With r2SCAN, we obtain for PdCuAsO [P4/nmm, No. 129] (remark: doubtful) a formation energy of -0.36 eV per atom.
With r2SCAN, we obtain for silver sodium indium selenide (AgNaIn2Se4) [I-42m, No. 121] a formation energy of -0.75 eV per atom.